Relaxed structures from a DFT study of Pd on Al's site at the 1/2⟨110⟩ 60° dislocation in Al (Fm-3m)

They can include metastable forms and reference structures, such as a clean host or a free molecule. Learned potentials proposed many of the starting structures, and made any amorphous part.

The defect in the dipole's cell (Al629Pd), relaxed in PBEsol with the first 426 atoms held:
630
Lattice="43.3893 0 -0.7098 1.2841 27.7781 0.7352 0 0 8.5178" pbc="T T T"
Al 25.912 0.876 -0.267
Al 20.826 1.059 -0.305
Al 42.283 10.453 -0.291
Al 27.617 3.15 -0.191
Al 22.583 3.271 -0.233
Al 24.313 5.518 -0.17
Al 40.767 8.048 -0.192
Al 32.639 3.179 -0.118
Al 37.671 3.33 -0.068
Al 29.294 5.449 -0.14
Al 34.268 5.519 -0.109
Al 39.254 5.678 -0.104
Al 26.018 7.792 -0.125
Al 30.944 7.769 -0.119
Al 21.109 7.94 -0.125
Al 35.867 7.873 -0.133
Al 22.811 10.21 -0.08
Al 41.154 1.187 -0.003
Al 42.734 3.523 -0.03
Al 24.48 12.485 -0.044
Al 2.209 8.272 0.344
Al 3.698 10.674 0.251
Al 23.665 24.211 0.286
Al 0.896 5.864 0.652
Al 2.873 1.386 0.794
Al 4.491 3.717 0.83
Al 44.328 24.488 0.819
Al 8.019 1.49 0.991
Al 23.372 0.953 1.127
Al 18.273 1.177 1.109
Al 13.153 1.408 1.09
Al 9.747 3.768 1.118
Al 6.125 5.994 1.135
Al 25.104 3.194 1.203
Al 20.053 3.373 1.179
Al 14.944 3.61 1.175
Al 21.814 5.596 1.242
Al 43.195 8.152 1.166
Al 30.129 3.143 1.265
Al 35.153 3.246 1.332
Al 26.805 5.466 1.262
Al 31.78 5.468 1.298
Al 36.758 5.592 1.316
Al 16.768 5.804 1.251
Al 41.759 5.77 1.322
Al 11.492 6.012 1.274
Al 28.48 7.762 1.299
Al 33.406 7.808 1.298
Al 23.559 7.853 1.292
Al 18.676 8.045 1.302
Al 38.322 7.954 1.264
Al 13.914 8.303 1.338
Al 25.244 10.131 1.331
Al 40.196 3.424 1.367
Al 9.278 8.399 1.398
Al 20.391 10.314 1.353
Al 15.6 10.571 1.396
Al 22.07 12.585 1.393
Al 17.28 12.84 1.433
Al 10.841 10.766 1.463
Al 12.485 13.056 1.479
Al 18.94 15.113 1.468
Al 14.131 15.335 1.505
Al 9.285 15.421 1.545
Al 20.624 17.385 1.509
Al 15.8 17.611 1.541
Al 2.543 26.828 1.519
Al 4.59 8.361 1.597
Al 6.091 10.733 1.584
Al 7.673 13.087 1.55
Al 4.438 15.35 1.617
Al 6.042 17.709 1.586
Al 10.927 17.733 1.557
Al 22.338 19.655 1.564
Al 2.744 19.945 1.594
Al 17.502 19.881 1.586
Al 12.593 20.028 1.586
Al 7.667 20.05 1.58
Al 19.306 22.127 1.638
Al 4.342 22.299 1.57
Al 14.298 22.302 1.631
Al 9.317 22.37 1.6
Al 5.97 24.639 1.578
Al 7.621 26.969 1.622
Al 2.851 12.971 1.67
Al 21.102 24.333 1.704
Al 16.026 24.549 1.694
Al 10.992 24.67 1.651
Al 12.698 26.944 1.728
Al 1.298 10.569 1.763
Al 22.895 26.523 1.777
Al 17.784 26.762 1.766
Al 1.9 3.621 2.147
Al 0.314 1.288 2.159
Al 3.465 5.945 2.217
Al 43.389 26.731 2.198
Al 5.437 1.463 2.298
Al 7.12 3.751 2.441
Al 43.83 12.869 2.449
Al 20.826 1.059 2.534
Al 15.714 1.298 2.523
Al 10.59 1.477 2.476
Al 42.283 10.453 2.548
Al 25.912 0.876 2.572
Al 27.617 3.15 2.649
Al 22.583 3.271 2.606
Al 17.508 3.488 2.596
Al 12.357 3.721 2.583
Al 40.767 8.048 2.648
Al 32.639 3.179 2.722
Al 29.294 5.449 2.7
Al 24.312 5.518 2.669
Al 34.268 5.519 2.73
Al 19.304 5.694 2.663
Al 39.254 5.678 2.736
Al 14.176 5.92 2.684
Al 8.78 6.023 2.666
Al 26.018 7.792 2.714
Al 30.943 7.769 2.72
Al 21.109 7.94 2.714
Al 35.867 7.873 2.706
Al 16.274 8.166 2.736
Al 41.154 1.187 2.837
Al 37.671 3.33 2.771
Al 42.734 3.523 2.809
Al 11.592 8.408 2.785
Al 22.811 10.21 2.76
Al 17.988 10.436 2.791
Al 13.221 10.698 2.846
Al 24.48 12.485 2.796
Al 19.672 12.708 2.832
Al 6.946 8.365 2.88
Al 8.466 10.761 2.934
Al 14.886 12.964 2.875
Al 10.078 13.096 2.929
Al 21.332 14.981 2.868
Al 16.541 15.235 2.907
Al 11.711 15.399 2.942
Al 18.22 17.507 2.947
Al 5.264 13.044 3.023
Al 6.861 15.402 2.995
Al 3.602 17.651 3.031
Al 8.484 17.739 2.988
Al 13.367 17.689 2.969
Al 19.935 19.776 2.998
Al 5.204 20.01 3.003
Al 15.051 19.967 3.008
Al 10.131 20.057 3.002
Al 1.852 22.226 2.984
Al 6.83 22.35 3.002
Al 11.806 22.353 3.037
Al 3.457 24.572 2.968
Al 8.481 24.676 3.034
Al 5.082 26.911 2.983
Al 3.698 10.674 3.091
Al 2.017 15.271 3.087
Al 21.842 22.017 3.05
Al 16.796 22.224 3.058
Al 23.665 24.211 3.125
Al 18.557 24.448 3.121
Al 13.506 24.626 3.097
Al 10.161 26.978 3.105
Al 2.209 8.272 3.184
Al 20.337 26.644 3.191
Al 15.237 26.868 3.173
Al 0.896 5.864 3.491
Al 2.873 1.386 3.633
Al 4.491 3.717 3.669
Al 44.328 24.488 3.658
Al 8.019 1.49 3.83
Al 18.273 1.177 3.948
Al 13.153 1.408 3.929
Al 23.372 0.953 3.966
Al 25.104 3.194 4.042
Al 20.053 3.373 4.018
Al 14.944 3.61 4.014
Al 9.747 3.768 3.958
Al 6.125 5.994 3.974
Al 43.195 8.152 4.005
Al 30.129 3.143 4.105
Al 26.805 5.466 4.102
Al 31.78 5.468 4.137
Al 21.814 5.596 4.082
Al 16.768 5.804 4.09
Al 11.492 6.012 4.114
Al 28.48 7.762 4.138
Al 33.406 7.808 4.137
Al 23.559 7.853 4.131
Al 18.676 8.045 4.142
Al 38.322 7.954 4.104
Al 35.153 3.246 4.171
Al 40.196 3.424 4.206
Al 36.758 5.592 4.155
Al 41.759 5.77 4.161
Al 13.914 8.303 4.177
Al 9.278 8.399 4.238
Al 25.244 10.131 4.17
Al 20.391 10.314 4.192
Al 15.6 10.571 4.235
Al 22.07 12.585 4.233
Al 10.841 10.766 4.302
Al 17.28 12.84 4.272
Al 12.485 13.056 4.318
Al 18.94 15.113 4.308
Al 14.131 15.335 4.344
Al 20.624 17.385 4.349
Al 4.59 8.361 4.436
Al 6.091 10.733 4.423
Al 7.673 13.087 4.389
Al 9.285 15.421 4.384
Al 15.8 17.611 4.38
Al 6.042 17.709 4.425
Al 10.927 17.733 4.397
Al 22.338 19.655 4.403
Al 2.744 19.945 4.433
Al 17.502 19.881 4.426
Al 12.593 20.028 4.425
Al 7.667 20.05 4.419
Al 4.342 22.299 4.409
Al 9.317 22.37 4.44
Al 5.97 24.639 4.417
Al 2.543 26.828 4.358
Al 2.851 12.971 4.509
Al 4.438 15.35 4.456
Al 19.306 22.127 4.477
Al 14.298 22.302 4.47
Al 21.102 24.333 4.543
Al 16.026 24.549 4.533
Al 10.992 24.67 4.49
Al 7.621 26.969 4.461
Al 1.298 10.569 4.602
Al 22.895 26.523 4.617
Al 17.784 26.762 4.605
Al 12.698 26.944 4.567
Al 0.314 1.288 4.998
Al 1.9 3.621 4.986
Al 43.389 26.731 5.037
Al 5.437 1.463 5.137
Al 3.465 5.945 5.056
Al 10.59 1.477 5.316
Al 7.12 3.751 5.281
Al 43.83 12.869 5.289
Al 25.912 0.876 5.411
Al 20.826 1.059 5.374
Al 15.714 1.298 5.362
Al 22.583 3.271 5.445
Al 17.508 3.488 5.436
Al 12.357 3.721 5.422
Al 42.283 10.453 5.387
Al 27.617 3.15 5.488
Al 29.294 5.449 5.539
Al 24.312 5.518 5.508
Al 19.304 5.694 5.502
Al 14.176 5.92 5.523
Al 8.78 6.023 5.506
Al 35.867 7.873 5.545
Al 40.767 8.048 5.487
Al 32.639 3.179 5.561
Al 37.671 3.33 5.61
Al 42.734 3.523 5.648
Al 34.268 5.519 5.57
Al 39.254 5.678 5.575
Al 26.018 7.792 5.553
Al 30.944 7.769 5.56
Al 21.109 7.94 5.553
Al 16.274 8.166 5.576
Al 11.592 8.408 5.624
Al 22.811 10.21 5.599
Al 17.988 10.436 5.63
Al 24.48 12.485 5.635
Al 41.154 1.187 5.676
Al 6.946 8.365 5.72
Al 13.221 10.698 5.685
Al 19.672 12.708 5.671
Al 14.886 12.964 5.714
Al 21.332 14.981 5.707
Al 16.541 15.235 5.746
Al 8.466 10.761 5.773
Al 10.078 13.096 5.768
Al 6.861 15.402 5.835
Al 11.711 15.399 5.781
Al 18.22 17.507 5.787
Al 8.484 17.739 5.827
Al 13.367 17.689 5.809
Al 19.935 19.776 5.837
Al 5.204 20.01 5.842
Al 15.051 19.967 5.847
Al 10.131 20.057 5.841
Al 1.852 22.226 5.823
Al 6.83 22.35 5.841
Al 3.457 24.572 5.807
Al 5.082 26.911 5.823
Al 3.698 10.674 5.93
Al 5.264 13.044 5.863
Al 2.017 15.271 5.926
Al 3.602 17.651 5.871
Al 21.842 22.017 5.889
Al 16.796 22.224 5.897
Al 11.806 22.353 5.877
Al 13.506 24.626 5.936
Al 8.481 24.676 5.873
Al 10.161 26.978 5.945
Al 2.209 8.272 6.023
Al 23.665 24.211 5.965
Al 18.557 24.448 5.96
Al 20.337 26.644 6.031
Al 15.237 26.868 6.012
Al 0.896 5.864 6.33
Al 2.873 1.386 6.472
Al 4.491 3.717 6.508
Al 44.328 24.488 6.497
Al 8.019 1.49 6.669
Al 23.372 0.953 6.806
Al 18.273 1.177 6.787
Al 13.153 1.408 6.769
Al 9.747 3.768 6.797
Al 6.125 5.994 6.814
Al 43.195 8.152 6.845
Al 30.129 3.143 6.944
Al 25.104 3.194 6.882
Al 20.053 3.373 6.858
Al 14.944 3.61 6.853
Al 26.805 5.466 6.941
Al 21.814 5.596 6.921
Al 16.768 5.804 6.929
Al 38.322 7.954 6.943
Al 35.153 3.246 7.01
Al 40.196 3.424 7.046
Al 31.78 5.468 6.976
Al 36.758 5.592 6.995
Al 41.759 5.77 7
Al 11.493 6.012 6.953
Al 28.48 7.762 6.977
Al 33.406 7.808 6.976
Al 23.559 7.853 6.971
Al 18.676 8.045 6.981
Al 13.914 8.303 7.016
Al 25.244 10.131 7.01
Al 20.391 10.314 7.032
Al 9.278 8.399 7.077
Al 15.6 10.571 7.074
Al 10.841 10.766 7.142
Al 22.07 12.585 7.072
Al 17.28 12.84 7.112
Al 18.94 15.113 7.147
Al 7.673 13.087 7.228
Al 12.485 13.056 7.157
Al 14.131 15.335 7.183
Al 9.285 15.421 7.223
Al 20.624 17.385 7.188
Al 15.8 17.611 7.219
Al 10.927 17.733 7.236
Al 22.338 19.655 7.243
Al 4.342 22.299 7.248
Al 2.543 26.828 7.197
Al 4.59 8.361 7.275
Al 6.091 10.733 7.262
Al 2.851 12.971 7.348
Al 4.438 15.35 7.295
Al 6.042 17.709 7.265
Al 2.744 19.945 7.273
Al 17.502 19.881 7.265
Al 12.593 20.028 7.264
Al 7.667 20.05 7.258
Al 19.306 22.127 7.316
Al 14.298 22.302 7.31
Al 9.317 22.37 7.279
Al 5.97 24.639 7.256
Al 10.992 24.67 7.33
Al 7.621 26.969 7.301
Al 1.298 10.569 7.442
Al 21.102 24.333 7.382
Al 16.026 24.549 7.372
Al 17.784 26.762 7.445
Al 12.698 26.944 7.406
Al 22.895 26.523 7.456
Al 0.314 1.288 7.838
Al 1.9 3.621 7.826
Al 3.465 5.945 7.895
Al 43.389 26.731 7.876
Al 5.437 1.463 7.977
Al 7.12 3.751 8.12
Al 43.83 12.869 8.128
Al 15.714 1.298 8.202
Al 10.59 1.477 8.155
Al 17.508 3.488 8.275
Al 12.357 3.721 8.262
Al 19.304 5.694 8.341
Al 8.78 6.023 8.345
Al 14.176 5.92 8.362
Al 16.274 8.166 8.415
Al 11.592 8.408 8.464
Al 17.988 10.436 8.47
Al 13.221 10.698 8.524
Al 19.672 12.708 8.511
Al 21.332 14.981 8.546
Al 6.946 8.365 8.559
Al 8.466 10.761 8.613
Al 14.886 12.964 8.553
Al 10.078 13.096 8.607
Al 16.541 15.235 8.586
Al 11.711 15.399 8.621
Al 18.22 17.507 8.626
Al 13.367 17.689 8.648
Al 3.457 24.572 8.647
Al 5.264 13.044 8.702
Al 6.861 15.402 8.674
Al 3.602 17.651 8.71
Al 8.484 17.739 8.667
Al 19.935 19.776 8.677
Al 5.204 20.01 8.681
Al 15.051 19.967 8.687
Al 10.131 20.057 8.68
Al 21.842 22.017 8.728
Al 1.852 22.226 8.663
Al 16.796 22.224 8.737
Al 6.83 22.35 8.681
Al 11.806 22.353 8.716
Al 8.481 24.676 8.713
Al 5.082 26.911 8.662
Al 2.017 15.271 8.766
Al 18.557 24.448 8.8
Al 13.506 24.626 8.776
Al 10.161 26.978 8.784
Al 20.337 26.644 8.87
Al 15.237 26.868 8.852
Al 39.008 12.65 -0.267
Al 30.992 0.846 -0.15
Al 37.443 10.247 -0.19
Al 34.175 12.48 -0.164
Al 27.685 10.087 -0.097
Al 32.572 10.109 -0.129
Al 29.329 12.401 -0.089
Al 30.94 14.728 -0.101
Al 36.06 0.984 -0.049
Al 26.127 14.767 -0.022
Al 27.116 21.809 0.18
Al 32.518 21.749 0.272
Al 28.868 24.043 0.345
Al 25.457 26.413 0.37
Al 30.591 26.328 0.466
Al 34.118 24.028 0.691
Al 35.723 26.417 0.692
Al 39.266 24.292 0.799
Al 40.843 26.629 0.759
Al 41.225 19.772 0.942
Al 37.707 21.948 0.852
Al 42.747 22.141 0.859
Al 42.991 15.173 1.011
Al 39.72 17.366 1.039
Al 41.42 12.757 1.094
Al 38.175 14.949 1.134
Al 36.335 19.57 1.058
Al 28.45 0.842 1.196
Al 39.868 10.346 1.186
Al 36.592 12.55 1.206
Al 34.908 17.159 1.19
Al 33.527 0.904 1.328
Al 30.129 10.082 1.31
Al 35.009 10.168 1.263
Al 31.756 12.417 1.298
Al 33.351 14.794 1.263
Al 38.609 1.087 1.396
Al 26.902 12.422 1.355
Al 28.533 14.724 1.364
Al 23.725 14.857 1.425
Al 25.393 17.124 1.448
Al 30.156 17.057 1.351
Al 31.683 19.419 1.381
Al 27.029 19.413 1.505
Al 1.167 17.57 1.647
Al 29.854 21.784 1.615
Al 24.432 21.901 1.615
Al 26.251 24.1 1.711
Al 31.482 24.068 1.849
Al 28.019 26.341 1.82
Al 33.18 26.339 2.025
Al 35.215 21.883 2.237
Al 36.722 24.206 2.194
Al 41.804 24.394 2.23
Al 38.296 26.531 2.158
Al 43.675 19.863 2.327
Al 40.244 22.047 2.283
Al 42.13 17.476 2.403
Al 38.777 19.672 2.408
Al 40.58 15.063 2.489
Al 37.295 17.271 2.515
Al 39.008 12.649 2.573
Al 35.763 14.852 2.621
Al 34.016 19.471 2.611
Al 30.994 0.842 2.687
Al 27.685 10.087 2.742
Al 32.57 10.108 2.713
Al 37.442 10.251 2.65
Al 34.176 12.469 2.674
Al 30.939 14.729 2.739
Al 32.516 17.077 2.716
Al 36.064 0.989 2.789
Al 29.328 12.398 2.75
Al 26.126 14.765 2.818
Al 27.772 17.055 2.827
Al 23.014 17.252 2.903
Al 29.345 19.421 2.889
Al 24.704 19.519 2.959
Al 27.113 21.807 3.017
Al 32.486 21.818 3.092
Al 28.856 24.048 3.18
Al 25.458 26.413 3.209
Al 30.589 26.332 3.304
Al 34.119 24.082 3.544
Al 35.733 26.427 3.533
Al 39.271 24.296 3.642
Al 40.846 26.631 3.599
Al 37.737 21.958 3.703
Al 42.745 22.139 3.699
Al 41.221 19.77 3.779
Al 41.422 12.759 3.932
Al 42.991 15.172 3.85
Al 39.709 17.368 3.872
Al 36.365 19.571 3.927
Al 28.452 0.84 4.037
Al 39.868 10.347 4.025
Al 36.593 12.553 4.046
Al 38.173 14.959 3.968
Al 34.899 17.181 4.037
Al 35.009 10.171 4.105
Al 31.754 12.418 4.137
Al 33.354 14.773 4.103
Al 33.527 0.904 4.167
Al 38.61 1.087 4.235
Al 30.128 10.079 4.151
Al 26.902 12.421 4.196
Al 28.535 14.727 4.204
Al 30.144 17.063 4.192
Al 31.692 19.46 4.241
Al 23.727 14.859 4.264
Al 25.395 17.125 4.29
Al 27.032 19.413 4.349
Al 1.167 17.57 4.487
Al 29.83 21.791 4.45
Al 24.432 21.901 4.455
Al 26.25 24.101 4.553
Al 31.469 24.078 4.686
Al 28.021 26.341 4.661
Al 33.177 26.343 4.873
Al 36.721 24.204 5.037
Al 38.296 26.532 4.999
Al 35.192 21.876 5.051
Al 40.247 22.047 5.127
Al 41.804 24.394 5.069
Al 42.128 17.476 5.239
Al 43.673 19.864 5.166
Al 40.58 15.065 5.329
Al 38.796 19.667 5.25
Al 39.009 12.65 5.409
Al 37.297 17.259 5.364
Al 30.992 0.843 5.529
Al 37.442 10.25 5.489
Al 34.175 12.467 5.517
Al 35.764 14.852 5.456
Al 32.519 17.082 5.526
Al 36.065 0.987 5.631
Al 27.685 10.087 5.581
Al 32.57 10.109 5.551
Al 29.328 12.4 5.591
Al 30.94 14.733 5.578
Al 34.01 19.484 5.567
Al 26.128 14.766 5.657
Al 27.776 17.058 5.671
Al 23.013 17.251 5.743
Al 29.355 19.425 5.736
Al 24.702 19.518 5.798
Al 27.111 21.81 5.859
Al 32.454 21.843 5.923
Al 28.854 24.048 6.024
Al 25.455 26.414 6.049
Al 30.591 26.323 6.152
Al 34.133 24.068 6.387
Al 35.732 26.429 6.374
Al 40.841 26.628 6.44
Al 37.707 21.939 6.54
Al 42.748 22.14 6.54
Al 39.263 24.291 6.483
Al 41.227 19.771 6.622
Al 42.991 15.173 6.69
Al 39.717 17.367 6.715
Al 41.42 12.758 6.772
Al 38.175 14.948 6.81
Al 36.392 19.52 6.783
Al 28.449 0.841 6.875
Al 35.008 10.167 6.945
Al 39.869 10.347 6.864
Al 36.592 12.549 6.886
Al 33.351 14.793 6.943
Al 34.907 17.161 6.885
Al 33.526 0.907 7.007
Al 30.13 10.082 6.989
Al 26.903 12.423 7.034
Al 31.757 12.418 6.975
Al 28.536 14.73 7.043
Al 30.167 17.073 7.031
Al 38.605 1.083 7.075
Al 23.725 14.857 7.102
Al 25.394 17.124 7.13
Al 31.716 19.479 7.099
Al 27.031 19.414 7.186
Al 1.166 17.571 7.325
Al 29.847 21.791 7.297
Al 24.432 21.901 7.294
Al 26.251 24.101 7.392
Al 31.5 24.053 7.541
Al 28.02 26.34 7.502
Al 33.18 26.338 7.712
Al 38.282 26.518 7.839
Al 35.136 21.746 7.888
Al 36.684 24.17 7.872
Al 41.805 24.393 7.909
Al 43.677 19.863 8.006
Al 40.235 22.043 7.962
Al 42.128 17.476 8.08
Al 38.781 19.663 8.099
Al 40.581 15.063 8.17
Al 37.331 17.233 8.206
Al 35.76 14.865 8.299
Pd 34.033 19.303 8.327
Al 32.525 17.097 8.378
Al 27.783 17.057 8.507
Al 23.012 17.25 8.582
Al 29.352 19.422 8.564
Al 24.702 19.519 8.638
